Calculated properties

Ag$_2$TlInI$_4$ (I422, No. 97) by HSEsol (remark: doubtful: it includes the strain energy of another functional's geometry) → mixing energy relative to AgTlI$_2$ and AgInI$_2$ in the I4/mcm structure 0.396 meV/atom